Task: estimate the transition-state theory on rev-vdW-DF2//r2SCAN+rVV10 result for the reaction [C2F3O2]* + Ru(EtCp)2 → EtCp* + [C2F3O2]Ru(EtCp)* (Ru(EtCp)2 = bis(ethylcyclopentadienyl)ruthenium) at a full inhibitor layer of CF3COOH (bound by CF3COOH → C2O2F3* + ½ H2; 6.3 per nm²), less one molecule per cell, on clean (0001) surface of ruthenium (in-plane cell area 1.57 nm², pressure of the gas 10 Pa) (remark: not checked against measurements; from a constrained structure, not a true saddle; with estimated vibrations).
Answer: log10 of the rate constant of the reaction from the adsorbed state in s⁻¹ (250 °C) -42.7

Q: What does transition-state theory on HSE06-D3(BJ)//r2SCAN+rVV10 give for the reaction Ru(dmbd)(CO)2* + H2 → Ru(dmbd)(CO)(H2)* + CO (with the co-reactant's H-H bond parted) on amorphous Si3N4 with 4.3 NH2 and 4.3 NH per nm², carrying the product of Ru(dmbd)(CO)3 → Ru(dmbd)(CO)2* + CO (in-plane cell area 1.16 nm², pressure of the gas 10 Pa) (remark: not checked against measurements; its edge-sharing tetrahedra may be unusually reactive; one patch of a glass that a learned potential made; the ligand could probably leave far faster unaided; the slab has a lower form; with estimated vibrations)?
A: The log10 of the rate constant of the reaction from the adsorbed state in s⁻¹ (250 °C) is -9.4.

Task: estimate the transition-state theory on optB88-vdW//r2SCAN+rVV10 result for the reaction Si-H* + SiCl4 → Si-SiCl3* + HCl on hydrogen-terminated silicon (110) surface with one H atom on each topmost Si (in-plane cell area 1.25 nm², pressure of the gas 10 Pa) (remark: r2SCAN+rVV10 missed its lab check on sticking probabilities; with estimated vibrations).
Answer: log10 of the rate constant of the reaction from the adsorbed state in s⁻¹ (250 °C) -13.7

Task: estimate the transition-state theory on rev-vdW-DF2//r2SCAN+rVV10 result for the reaction Mo(PhEt)2 → Mo(PhEt)* + PhEt* (Mo(PhEt)2 = bis(ethylbenzene)molybdenum) on clean (110) surface of molybdenum (in-plane cell area 1.12 nm², pressure of the gas 10 Pa) (remark: this method missed its lab check on sticking probabilities; a higher saddle may lie on the way; crowded by its periodic images; the adsorbed molecule has a nearly broken bond; the saddle may be that of another motion; with estimated vibrations).
Answer: log10 of the rate constant of the reaction from the adsorbed state in s⁻¹ (250 °C) 7.9